wurtzite AlN (space group P6₃mc, no. 186), Ge_Al–B_Al, charge state +1, Cs symmetry by RPBE at r2SCAN's lattice → interatomic distance d_B–N from the defect B, averaged over 3 adjacent N atoms 1.644 Å
wurtzite GaN (space group P6₃mc, no. 186), B_Ga–B_Ga, defect charge +1, C1 point symmetry by PBEsol at r2SCAN's lattice (remark: further local modes may be missing) → mean bond length d_B–N over 3 bonds of the defect B that forms the shortest single B–N contact 1.528 Å, mean B–N distance over 3 neighbors of the defect B with the longer nearest-N distance 1.627 Å